First-principles data

According to PBEsol ΔSCF on r2SCAN+rVV10 geometries, a surface Zn atom (bonded to 3 O, and to O of the adsorbate; 1.6 Å below the adsorbate-free surface's top heavy atom) beside intact adsorbed iPrOH on bare, unpassivated amorphous InGaZnO$_4$ (at a coverage of 0.86/nm²) (remark: its lab check passed, but had no case like this; one small patch, and a learned potential made the glass; its calibration, in a metal, may not carry over) has a BE(Zn 2p3/2) relative to E$_{vac}$ of the surface prior to adsorption (single-line experimental calibration) of 1027.31 eV.